* La2Pt4ZnSi3 (space group P-4m2): r2SCAN incompressibility 147 GPa
* AgV4Se8 (space group F-43m): HSE06 calculated electronic band gap 0.00 eV
* La12Pd5In (space group Immm): r2SCAN (ρλ)_max (worst transport axis) 34.5 ×10⁻¹⁶ Ω m²
* La6PdGa2 (space group P-62m): r2SCAN interband imaginary permittivity ε″ at 0.5 eV 123, interband imaginary permittivity ε″ at 0.75 eV 65, interband imaginary permittivity ε″ at 1 eV 46, interband imaginary permittivity ε″ at 1.25 eV 37, interband imaginary permittivity ε″ at 1.5 eV 30, interband imaginary permittivity ε″ at 2 eV 19
* Pd2PtAgAu4 (space group P4/mmm): r2SCAN incompressibility 166 GPa
* K3Sr2NpO6 (space group C2/m): r2SCAN shifted to the HSE06 gap refractive index at 589 nm for light polarized nearly perpendicular to the ab plane 1.77, real part of the refractive index at 589 nm with the electric field 7° off the a axis 1.81, refractive index for 589 nm light polarised parallel to the b-axis 1.82
* C14H9N3O3 (space group P21): r2SCAN+rVV10 energy offset between the first and second valence bands 0.00 eV
* In2TaF8 (space group P-1): r2SCAN+rVV10 F 2p electron count per atom (filled states) 5.5, centroid of the occupied F 2p PDOS (E_F = 0) -6.93 eV
* SnCO3 (space group Pnma): r2SCAN+rVV10 O 2p electron count per atom (filled states) 4.7, mean energy of the filled oxygen 2p states measured from the valence band edge -4.01 eV
* Au5Zn4 (space group Immm): r2SCAN (ρλ)_max (worst transport axis) 11.0 ×10⁻¹⁶ Ω m²
* CsNpF8 (space group P4/nmm): r2SCAN shifted to the HSE06 gap + SOC direct optical absorption onset E_onset at 1 μm⁻¹ 2.76 eV, calculated blueshift of the absorption onset from the bandgap 0.04 eV, direct optical absorption onset E_onset at 10 μm⁻¹ 3.26 eV, coefficient of direct absorption for 589 nm light 0.00 per μm, theoretical maximum power conversion efficiency of a 0.5 μm thick solar cell from direct absorption 7.5 %
* Rb2Ag2MgBr6 (space group C2/m): r2SCAN+rVV10 hole eff. mass (b direction) 0.67 m_0, hole band mass in a direction inclined at 3° to [100] 1.6 m_0, hole effective mass at 3° from the normal to the ab plane 16 m_0
* Co4Ir5 (space group Immm): r2SCAN N(E_F) 1.04 per eV per atom
* Ca2MnZrO6 (space group P2_1/c): r2SCAN+U incompressibility 180 GPa
* Ag4NiTeO6 (space group P-1): r2SCAN+U shifted to the HSE06 gap refractive index n (λ → ∞) 2.26, ε_∞ 5.11, refractive index n (λ = 589 nm) 2.40, birefringence Δn at long wavelengths 0.028, optical birefringence at 589 nm 0.053, direct optical absorption onset E_onset at 1 μm⁻¹ 2.34 eV
* K3AgZn2F9 (space group P-3m1): r2SCAN N(E_F) 0.16 per eV per atom
* NbNi8RhAl2 (space group P4/mmm): r2SCAN unscreened free-electron (Drude) plasma energy 2.69 eV, minimum unscreened plasma energy over polarizations 2.49 eV, lowest plasmon energy 13.04 eV, plasmonic quality factor −ε_1/ε_2 at 633 nm 0.27, solar absorptivity of the opaque material 35 %, VLT (10 nm film) 15 %
* Ba2Ag4ZnGa3 (space group P-4m2): r2SCAN Ga 4s electron count per atom (filled states) 1.6, centroid of the occupied Ga 4s PDOS (E_F = 0) -6.08 eV, Ga 4p electron count per atom (filled states) 2.7, centroid of the occupied Ga 4p PDOS (E_F = 0) -2.12 eV
* NiRh4Ir2Pt2 (space group C2/m): r2SCAN average atomic basin volume of nickel from Bader analysis 10.0 Å3, average atomic basin volume of rhodium from Bader analysis 13.6 Å3, average atomic basin volume of iridium from Bader analysis 14.9 Å3, average atomic basin volume of platinum from Bader analysis 15.5 Å3
* K2NaAs (space group P6_3/mmc): r2SCAN+rVV10 atomic volume 31.6 Å^3/atom
* Cs6SI2Cl2 (space group C2/m): r2SCAN+rVV10 formation energy from the elements -1.77 eV atom⁻¹
* CsSeO2F (space group P21/m): r2SCAN+rVV10 average electron effective mass 1.40 m_0
* Na2AmSe3 (space group C2/m): r2SCAN+rVV10 Am-site μ_spin magnitude (incl. SOC) 5.44 μ_B, Se-site μ_spin magnitude (incl. SOC) 0.22 μ_B, net μ_spin (SOC) 4.90 μB per formula unit
* UFeGa (space group P-62m): r2SCAN N(E_F) 1.17 per eV per atom